Computed values

crystal & space group & functional & result \\
\hline
IrGaCa2O6 & C2/m, No. 12 & HSE06 & computed Eg (direct) 1.43 eV \\
HfVS4 & C2/m & r2SCAN+rVV10 & B/G 1.57; longitudinal sound velocity vL 3.85 km/s; shear wave velocity 2.26 km/s; mean sound velocity vm 2.51 km/s; Debye temperature θD 275 K; minimum lattice thermal conductivity κ_min 0.63 W/m-K \\
Ba3BN3 & P4/mmm, No. 123 & r²SCAN & electron effective mass in the ab plane 0.33 m_0; electron mass parallel to the c-axis 1.4 m_0 \\
YLaBa2S4 & P2/m, No. 10 & r2SCAN+rVV10 & 5p-projected electron count per Ba site in the occupied bands 6.0; occupied Ba 5p band center relative to the Fermi level -14.26 eV; 5d-projected electron count per La site in the occupied bands 2.1; 4f-projected electron count per La site in the occupied bands 0.2; occupied La 4f band center relative to the Fermi level -3.16 eV; 4d-projected electron count per Y site in the occupied bands 2.0 \\
ordered SrPd2Sb0.5As1.5 & P-4m2, No. 115 & r²SCAN & bulk modulus 92 GPa \\
TcReS4 & P-1, No. 2 & r2SCAN+rVV10 & mean Bader basin volume V_Bader of Re 12.6 Å^3; mean Bader basin volume V_Bader of Tc 12.2 Å^3; mean Bader basin volume V_Bader of S 21.3 Å^3 \\
Ga2NiMn & P4/mmm, No. 123 & r²SCAN & g(EF) 0.44 per eV per atom \\
Ir4Mg2SrSi4 & I-42m, No. 121 & r²SCAN & shear modulus of elasticity 64.0 GPa; Young's modulus E 168 GPa; Poisson's coefficient ν 0.31; calculated density 8.59 g/cm³; bulk modulus 148 GPa; universal anisotropic index 0.13 \\
PaCaTl2Te4 & P2/m, No. 10 & r2SCAN+rVV10 & shortest Pa–Te bond length 3.05 Å; shortest Ca–Te bond length 3.16 Å; shortest Tl–Te bond length 3.39 Å \\
MnW2Ti2 & I4/mmm, No. 139 & r²SCAN & 3d-projected electron count per Ti site in the occupied bands 2.9; occupied Ti 3d band center relative to the Fermi level -1.59 eV; 5d-projected electron count per W site in the occupied bands 5.1; occupied W 5d band center relative to the Fermi level -2.26 eV; 3d-projected electron count per Mn site in the occupied bands 5.7; occupied Mn 3d band center relative to the Fermi level -2.30 eV \\
NbGe & P213 & r²SCAN & intraband plasma frequency 3.96 eV; root-mean-square Fermi velocity 5.32 ×10⁵ m/s; ρ0λ product 17.1 ×10⁻¹⁶ Ω m² \\
ThY3K4S8 & R-3m, No. 166 & r2SCAN+rVV10 & DOS at EF with SOC 0.29 per eV per atom \\
Sn5Mg2 & Pmmn, No. 59 & r²SCAN & g(EF) 0.43 per eV per atom \\
InMgSr6 & I4/mmm, No. 139 & r²SCAN & elastic constant C11 30.9 GPa; elastic constant C12 6.6 GPa; elastic constant C13 12.7 GPa; elastic constant C33 24.3 GPa; elastic constant C44 13.8 GPa; elastic constant C66 13.7 GPa \\
ordered Ba0.5Sr0.5ClF & P4mm, No. 99 & r²SCAN & DOS effective mass md* of the conduction band 0.63 m_0; electron effective density of states (Nc) at 300 K 1.3e+19 cm^-3; splitting between the lowest and second-lowest conduction bands 0.77 eV; hole effective mass 3.8 m_0; valence-band density-of-states effective mass 3.9 m_0; effective density of states for holes at T = 300 K 2e+20 cm^-3 \\
Pt2Ni & Pnma, No. 62 & r²SCAN & mean Bader basin volume V_Bader of Ni 10.4 Å^3; mean Bader basin volume V_Bader of Pt 16.0 Å^3 \\
AgRaO2 & P4/mmm, No. 123 & r²SCAN & ⟨q_Bader⟩(Ag) 0.78 e; ⟨q_Bader⟩(Ra) 1.59 e; ⟨q_Bader⟩(O) -1.18 e \\
Na3ZnIn3Cl8 & R-3m & r2SCAN+rVV10 & DOS effective mass md* of the conduction band 0.63 m_0; electron effective density of states (Nc) at 300 K 1.3e+19 cm^-3; splitting between the lowest and second-lowest conduction bands 0.45 eV; hole effective mass 1.3 m_0; valence-band density-of-states effective mass 2.6 m_0; effective density of states for holes at T = 300 K 1.1e+20 cm^-3 \\
NaGd2RuO6 & P21/c & r²SCAN & conduction-band effective mass along b 3.1 m_0; electron effective mass m* along a direction tilted 21° from the reciprocal axis a* 3.9 m_0 \\
Pd3Sr2Sb3 & Immm, No. 71 & r2SCAN+rVV10 & g(EF) 0.28 per eV per atom \\
Sr2AgBiO6 & P21/c & r²SCAN & elastic constant C44 44.6 GPa; elastic constant C55 43.0 GPa; elastic constant C66 63.5 GPa; elastic constant C15 29.9 GPa; elastic constant C25 17.7 GPa; elastic constant C35 -9.4 GPa \\
Al6TiSc5 & Immm, No. 71 & r²SCAN & mean Bader basin volume V_Bader of Sc 12.5 Å^3; mean Bader basin volume V_Bader of Ti 14.2 Å^3; mean Bader basin volume V_Bader of Al 24.4 Å^3 \\
BiCa2 & I4/mmm, No. 139 & r2SCAN+rVV10 & energy above the convex hull 0.0 meV atom⁻¹; cohesive energy Ec 3.26 eV per atom; calculated density 4.91 g/cm³; formation enthalpy with spin-orbit coupling -0.912 eV per atom \\
Sr2InSbTe5 & Cmc21 & r2SCAN+rVV10 & DOS effective mass md* of the conduction band 0.25 m_0; electron effective density of states (Nc) at 300 K 3.2e+18 cm^-3; splitting between the lowest and second-lowest conduction bands 0.25 eV; hole effective mass 0.38 m_0; valence-band density-of-states effective mass 0.90 m_0; effective density of states for holes at T = 300 K 2.1e+19 cm^-3 \\